Computed values

PBEsol run on α-Al2O3 (space group R-3c), Ni on Al's site, charge +1 finished: Ni–O interatomic distance (3 closest O neighbours) = 1.89 Å, Ni–O stretching force constant for the 3 nearest O neighbors = 8.3 eV/Å², interatomic distance r between Ni and its 4th–6th closest O atoms = 1.90 Å, bond-stretching force constant k between Ni and its 4th through 6th closest O atoms = 7.1 eV/Å²